Calculations on 2H-SiC (uniaxially strained by -1.5% along [0001]) with DFT (PBEsol) yield a low-frequency dielectric constant of 10.6. Measurements on unstrained SiC (4H, P63mc) find a static permittivity of 9.66 (300 K).